Within r2SCAN meta-GGA, NbCr2O3(111) surface (P4/mmm) is found to have a surface energy per unit area of 1.43 J m-2. Os5Ti4Ge(100) surface (P2_1/m) was studied in r2SCAN meta-GGA, where its surface energy per unit area equals 3.12 J m-2. Within r²SCAN+rVV10, La4AsP3(100) surface (Pm-3m) is found to have a surface energy per unit area of 0.80 J m-2. Within r2SCAN meta-GGA, Ga8Ba4Ge15(112) surface (I-42m) (remark: may be polar) is found to have a surface energy per unit area of 0.92 J m-2. quicksilver(001) surface (Fm-3m) was studied in r²SCAN+rVV10, where its surface energy per unit area equals 0.40 J m-2. Mo6YLiSe8(010) surface (P1) was studied in r2SCAN meta-GGA, where its surface energy per unit area equals 0.34 J m-2. Within r2SCAN meta-GGA, AlZr3Ge2Si3(313) surface (Fdd2) is found to have a surface energy per unit area of 1.45 J m-2. pyroxene-type GaBiO3(001) surface was studied in r2SCAN meta-GGA, where its surface energy per unit area equals 0.66 J m-2.